Simulation summary

* GaN, zinc on the gallium site complexed with fluorine on the nitrogen site, charge 0, spin 1/2, about C1 symmetry: HSE06 (remark: this charge is never the stable one) total fluorine spin population 0.13 electrons, total gallium spin population 0.50 electrons, total nitrogen spin population 0.34 electrons, total zinc spin population 0.03 electrons